Calculated properties

| Compound | Case | Theory | Remark | Axial component of the ⁴⁷Ti hyperfine tensor, (A∥ − a_iso)/2 [MHz] |
|---|---|---|---|---|
| m-HfO2 | defect pair of a Sn-on-Hf substitution and a Ti-on-Hf substitution, charge -1, spin 1/2, about C1 symmetry, nucleus: Ti with 7 O at 2.02 to 2.28 Å, part of the defect and with the most spin | HSE06 | transition-metal guests' couplings missed their lab check; the orbital term is left out, and may be large | -17.9 |